DFT results

- strontium monoxide (P6$_{3}$/mmc), biaxial ε$_{∥}$ = -2%, (11$\bar{2}$0) plane: r2SCAN meta-GGA computed lowest direct bandgap 3.669 eV [experiment: unstrained SrO (NaCl type, Fm-3m): smallest direct gap 5.79 eV (single crystal, 2 K, direct gap at X point)]
- Zr3TaAl2C2 (P-3m1): DFT (PBEsol) cell volume per atom 16 A^3/atom